{"formula": "trigonal SbTe2", "sg": "P-3m1, No. 164", "xc": "r²SCAN+D4", "formation energy [eV/atom]": -0.04}
{"formula": "monoclinic Na2BeB2O5", "sg": "C2/c, No. 15", "xc": "r²SCAN+rVV10", "formation energy [eV/atom]": -2.59}
{"formula": "HgNi3O6", "sg": "C2/m", "xc": "r2SCAN", "formation energy [eV/atom]": -0.88}
{"formula": "tetragonal Sc2Mg2Co", "sg": "I4/mmm, No. 139", "xc": "r2SCAN", "formation energy [eV/atom]": -0.19}
{"formula": "Pd2AuBi", "sg": "Fm-3m", "xc": "r2SCAN", "formation energy [eV/atom]": -0.19}
{"formula": "monoclinic Ti5VC6", "sg": "C2/m, No. 12", "xc": "r2SCAN", "formation energy [eV/atom]": -0.91}
{"formula": "monoclinic K3GaS3", "sg": "P2_1/c, No. 14", "xc": "r2SCAN", "formation energy [eV/atom]": -1.33}
{"formula": "orthorhombic Nd3SbTe2", "sg": "Immm, No. 71", "xc": "r²SCAN+rVV10", "formation energy [eV/atom]": -1.65}
{"formula": "cubic LiMgAs", "sg": "F-43m, No. 216", "xc": "r2SCAN", "formation energy [eV/atom]": -0.90}
{"formula": "orthorhombic Sr2AlGe3", "sg": "Pnma, No. 62", "xc": "r2SCAN", "formation energy [eV/atom]": -0.58}
{"formula": "Mg2(BO3)F", "sg": "Pnma", "xc": "r2SCAN", "formation energy [eV/atom]": -3.12}
{"formula": "trigonal Ca7PbCu16S16", "sg": "P-3m1, No. 164", "xc": "r²SCANh", "formation energy [eV/atom]": -1.06}
{"formula": "trigonal SrBi2O6", "sg": "P-31m, No. 162", "xc": "r²SCAN+rVV10", "formation energy [eV/atom]": -1.54}
{"formula": "orthorhombic Y12Cu5Bi", "sg": "Immm, No. 71", "xc": "r2SCAN", "formation energy [eV/atom]": -0.24}
{"formula": "monoclinic Li4Cu3Mn3Sn2O16", "sg": "Cm, No. 8", "xc": "r2SCAN", "formation energy [eV/atom]": -1.72}
{"formula": "monoclinic Cd30OTe24Se6", "sg": "Cm, No. 8", "case": "NM calculation", "xc": "r²SCAN+rVV10", "formation energy [eV/atom]": -0.54}